When In5PAs2Sb2 [Imm2] is calculated with PET-OMat-S (machine-learned potential), the θD from the mean sound velocity is 218.1 K. When a zinc atom occupying a copper lattice site (Zn(Cu)) (site 1 of 4) in Pt5Cu4 [P1, No. 1] (1-in-16 replacement) is calculated with DFT-HSE06 (remark: doubtful: it includes the strain energy of another functional's geometry), the ΔE_sub is -0.94 eV. We ran WC on SiSn [P63mc] (remark: doubtful: the gap is so narrow that the bands may be crossed or inverted) and found that its computed smallest valence-to-conduction band gap at the same k-point is 0.093 eV. We ran DFT-PBEsol on HfTa2WSi2 [Fmm2, No. 42] and found that its N(E) within ~0.4 eV of EF is 0.608 states/eV per atom.